Q: What does TASK give for In-site Sn with added H close to the a-HfO2/a-In3GaZn2O8 interface (at a depth of 1.5 Å in amorphous In3GaZn2O8 from interface 1) (remark: one site in one model; a metastable level in HSE06; the same calculation in HSE06 missed its lab check)?
A: The +1/0 CTL referenced to the VBM of amorphous In3GaZn2O8 is 1.57 eV.